LiMg4Os2H13 (space group P63/mmc), Mg on Li's site by r2SCAN with HSE06 band edges (remark: further charges may be stable) -> (+/0) charge transition level above the VBM 4.20 eV, (+/0) charge transition level below the CBM 0.39 eV
Pd(IO3)2 (space group Pbca), interstitial O by r2SCAN+rVV10 with HSE06 band edges -> no. of unpaired e⁻ (charge +2) 0.00, no. of unpaired e⁻ (charge +1) 1, no. of unpaired e⁻ (charge 0) 0.00, no. of unpaired e⁻ (charge -1) 1, no. of unpaired e⁻ (charge -2) 0.00
CaSiN2 (space group Pbca, orthorhombic), point defect Si_i by DD-RSH-CAM -> (4+/2+) charge transition level above the VBM 2.18 eV, (4+/2+) charge transition level below the CBM 3.28 eV, (2+/0) charge transition level above the VBM 2.96 eV, (2+/0) charge transition level below the CBM 2.50 eV, (0/-) charge transition level above the VBM 3.09 eV, (0/-) charge transition level below the CBM 2.36 eV
Co2Al5 (space group P63/mmc), neutral Al vacancy, site 12k at 0.19 0.39 0.06, Al-rich by r²SCAN (remark: ends as Co on Al's site beside a vacancy of Co) -> E_f (unrelaxed) 2.75 eV
m-HfO2, S_O-C_O by PBE0 (remark: the host may rearrange around C_O–S_O(+8); C_O–S_O(+8) may not be converged; the host may rearrange around C_O(+6); C_O(+6) may not be converged; a level of C_O–S_O may be missing) -> pair binding energy (positive means attraction) for C_O⁶⁺ + S_O²⁺ → (C_O-S_O)⁸⁺ -1.05 eV
In2CuBa8 (space group C2/m, monoclinic), (100) face, terminated by Ba over Cu by r²SCAN -> work function 2.5 eV
SnCr8Cu3S16 (space group R3m, rhombohedral), (10-14) face, terminated by half a layer of Cu over Cr4S8 by r²SCAN -> work function 5.4 eV
SmTl (space group Pm-3m), (111) surface, ending in Tl over Sm by r²SCAN -> work function 4.0 eV
ZnO, Mg_Zn-Ga_Zn by PBE0 -> pair binding energy (positive means attraction) for Ga_Zn⁺ + Mg_Zn⁰ → (Ga_Zn-Mg_Zn)⁺ -0.01 eV
Fe4O9P2 (space group P21/c, monoclinic), (100) face, terminated by Fe over O, O, FeO2, FeO2P, P, O and FeO, from the bulk band edges by r2SCAN+U -> EA 2.3 eV
BiCr3B4O12 (space group R32, rhombohedral), (11-23) face, terminated by O (out of BO) over half a layer of O and Cr, from the bulk band edges by r2SCAN+U -> EA 2.8 eV
monoclinic ZrO2 (space group P21/c, monoclinic), Ta_Zr-La_Zr by HSE -> (+/0) charge transition level above the VBM 0.58 eV, (+/0) charge transition level below the CBM 4.63 eV, (0/-) charge transition level above the VBM 4.72 eV, (0/-) charge transition level below the CBM 0.49 eV
wolframite InTaO4 (space group P2/c), (010) surface, ending in 2 O over In by r²SCAN -> surface relaxation Δz of the outer O atoms (relative to the slab center, outward positive) 0.01 Å
SnLa3O2 (space group I4/mmm, tetragonal), (101) face, terminated by half a layer of Sn over La by r²SCAN -> surface relaxation Δz of the outer Sn atoms (relative to the slab center, outward positive) -0.29 Å
LaVO4 (space group P21/c), interstitial H by r2SCAN with HSE06 band edges -> (+/0) charge transition level above the VBM 3.81 eV, (+/0) charge transition level below the CBM 1.34 eV, (0/-) charge transition level above the VBM 4.75 eV, (0/-) charge transition level below the CBM 0.40 eV
Hf3SiO8 (space group I-42m, tetragonal), (001) face, terminated by 2 O over 2 Hf, from the bulk band edges by r²SCAN -> E_vac − E_VBM 8.1 eV